Simulation summary

According to PET-OMat-S (machine-learned potential), La2Rh2Pd (space group P4/mbm) has a volume per atom of 22.1 Å³ per atom. At the N12 level, CaMgAgInSe4 (space group I-4) shows a volume per atom of 28.7 Å³ per atom. According to r2SCAN meta-GGA, Ti5In6 (space group Immm) has a volume per atom of 19.9 Å³ per atom. At the DFT (PBEsol) level, Cu2Ga2SeTe3 (space group Cm) shows a volume per atom of 25.5 Å³ per atom. At the r2SCAN meta-GGA level, Y16Sc3Al5O36 (space group P1) shows a volume per atom of 14.0 Å³ per atom. According to SevenNet-l3i5 (machine-learned potential), Nb2TiVS5O3 (space group Cm) has a volume per atom of 17.8 Å³ per atom. According to DFT (PBEsol), MnCu2Ge (space group Cmcm) has a volume per atom of 12.4 Å³ per atom. At the r2SCAN+D3(BJ) level, Pd5SnTe2 (space group I4/mmm) shows a volume per atom of 19.6 Å³ per atom. According to PET-OMat-S (machine-learned potential), Pd2AgGa (space group P4/mmm) has a volume per atom of 15.7 Å³ per atom. According to DFT-LDA, GaMoO4F (space group P4/nmm) has a volume per atom of 12.8 Å³ per atom. At the r2SCAN meta-GGA level, Co2NiPt7Pd2 (space group I4mm) shows a volume per atom of 14.3 Å³ per atom. According to r2SCAN meta-GGA, Ni2AuSn2 (space group P3m1) has a volume per atom of 16.9 Å³ per atom. According to MACE-MPA-0 (machine-learned potential), Au6Cu5 (space group Immm) has a volume per atom of 15.9 Å³ per atom. According to PET-OMat-S (machine-learned potential), ThTlAuS3 (space group Cmcm) has a volume per atom of 27.5 Å³ per atom. According to DFT (PBEsol), La3CoBi (space group I4/mcm) has a volume per atom of 28.8 Å³ per atom. At the r2SCAN+D3(BJ) level, ZrSHBr (space group R3m) shows a volume per atom of 18.0 Å³ per atom.